Formula, Space group, System, Functional, E_surf [J/m²]
In3GaP4, Cm, "(010) surface, 10.2 Å film", GGA-PBEsol, 0.61
NiCoGeSi, Pmn2_1, "(010) facet, 15.8 Å film", GGA-PBEsol, 2.39
SnPbSSe, R3m, "(11-20) facet, 8.4 Å film", PET-OMat-S (machine-learned potential), 0.17
CaMnSi, P4/nmm, "(100) surface, 5.8 Å film", GGA-PBEsol, 1.34
CsRbCl2, P-3m1, "(10-10) surface, 12.0 Å film", PET-OMAD-S (machine-learned potential), 0.15
NiFe2Ru, P4/mmm, "(110) facet, 6.3 Å film", GGA-PBE, 2.10
ZrTi2N3, P-3m1, "(10-10) surface, 8.0 Å film", GGA-PBE, 2.50
rock-salt AlN, -, "(001) facet, 4.0 Å film", GGA-PBEsol, 1.54